Simulation summary

GaSrSi (space group P-6m2, hexagonal)
functional: DFT (r2SCAN)
E<sub>f</sub>: -0.6 eV per atom